Ba8NiTa16O87P16 (space group R3) by DFT-r2SCAN → formation energy -2.91 eV/atom
Ga2W (space group I4/mmm) by DFT-r2SCAN → volume 15.2 Å³/atom
Ni3SiP12 (space group R-3), He interstitial (He_i) by DFT-r2SCAN → binding energy of one added He atom -0.14 eV, volume that one added He atom takes up 1.0 Å³, change of the cell's net moment with one He atom added 0.00 μB
Ta4Hf4Si9P3S4 (space group P4mm) by DFT-r2SCAN → mean surface energy of the equilibrium shape 0.68 J/m², share of the equilibrium shape on its main form of face 72 %, flatness of the equilibrium shape 5.3, elongation of the equilibrium shape 1, sphericity of the equilibrium shape 0.61, formation energy of a 5 nm particle -0.779 eV per atom